Calculated properties

When orthorhombic Cs3HgBr5 (Pnma, orthorhombic) is calculated with r2SCAN+rVV10 shifted to the HSE06 gap, the refractive index at 589 nm (along a) is 1.81, the refractive index at 589 nm (along b) is 1.85 and the refractive index at 589 nm (along c) is 1.83.
When tetragonal CuFeI4 (I-4, tetragonal) is calculated with r2SCAN+U+rVV10 shifted to the HSE06 gap, the refractive index at 589 nm (across c) is 3.01 and the refractive index at 589 nm (along c) is 4.39.
When monoclinic SrYAuTe3 (P2_1/m, monoclinic) is calculated with r2SCAN+rVV10 shifted to the HSE06 gap, the refractive index at 589 nm (along b) is 3.34, the refractive index at 589 nm (nearly perpendicular to the ab plane) is 3.42 and the refractive index at 589 nm (at 6° from a) is 3.55.
When hexagonal SrHoSi4N7 (P6_3mc, hexagonal) is calculated with r2SCAN shifted to the HSE06 gap, the refractive index at 589 nm (across c) is 2.15 and the refractive index at 589 nm (along c) is 2.17.
We ran r2SCAN+rVV10 shifted to the HSE06 gap on monoclinic C2H9Ag2N2S3Sb (Pc, monoclinic) and found that its refractive index at 589 nm (along b) is 2.33, its refractive index at 589 nm (at 15° from c) is 2.39 and its refractive index at 589 nm (at 45° from a) is 2.45.
When triclinic C11H21O2P (P-1, triclinic) is calculated with r2SCAN+rVV10 shifted to the HSE06 gap, the refractive index at 589 nm (at 34° from c) is 1.59, the refractive index at 589 nm (at 45° from a) is 1.65 and the refractive index at 589 nm (at 51° from b) is 1.72.
We ran r2SCAN shifted to the HSE06 gap on tetragonal CsNpF8 (P4/nmm, tetragonal) and found that its refractive index at 589 nm (across c) is 1.93 and its refractive index at 589 nm (along c) is 1.92.
When rhombohedral Nb3W(PO4)6 (R3, rhombohedral) is calculated with r2SCAN+U shifted to the HSE06 gap, the refractive index at 589 nm (across c) is 1.88 and the refractive index at 589 nm (along c) is 1.85.
We ran r2SCAN+rVV10 shifted to the HSE06 gap on monoclinic SnPTe3 (Pc, monoclinic) and found that its refractive index at 589 nm (at 6° from c) is 4.54, its refractive index at 589 nm (along b) is 4.86 and its refractive index at 589 nm (nearly perpendicular to the bc plane) is 4.89.
When tetragonal Pb2IBrF2 (P4mm, tetragonal) is calculated with r2SCAN shifted to the HSE06 gap+SOC, the refractive index at 589 nm (across c) is 2.62 and the refractive index at 589 nm (along c) is 2.32.
When tetragonal CuHgF4 (I4/mcm, tetragonal) is calculated with r2SCAN shifted to the HSE06 gap, the refractive index at 589 nm (across c) is 1.69 and the refractive index at 589 nm (along c) is 1.73.
When trigonal K6Po2O (P-3m1, trigonal) is calculated with r2SCAN+rVV10 shifted to the HSE06 gap, the refractive index at 589 nm (across c) is 2.30 and the refractive index at 589 nm (along c) is 2.26.
We ran r2SCAN shifted to the HSE06 gap on RbK2IrO2 (Pnnm) and found that its refractive index at 589 nm (along a) is 2.02, its refractive index at 589 nm (along b) is 2.04 and its refractive index at 589 nm (along c) is 2.09.
We ran r2SCAN shifted to the HSE06 gap+SOC on trigonal Ra3PoSe2 (P-3m1, trigonal) and found that its refractive index at 589 nm (across c) is 2.67 and its refractive index at 589 nm (along c) is 2.65.
We ran r2SCAN+rVV10 shifted to the HSE06 gap on monoclinic UO2Cl2·H2O (P2_1/m, monoclinic) and found that its refractive index at 589 nm (at 28° from c) is 1.76, its refractive index at 589 nm (at 19° from a) is 1.79 and its refractive index at 589 nm (along b) is 1.85. As measured, UO2Cl2(H2O) (phase not stated) has a refractive index of 1.676 (at 589 nm, middle principal value).
When monoclinic Cu2CdSiTeS3 (Cm, monoclinic) is calculated with r2SCAN shifted to the HSE06 gap, the refractive index at 589 nm (along b) is 2.84, the refractive index at 589 nm (at 23° from a) is 2.98 and the refractive index at 589 nm (at 59° from c) is 3.02.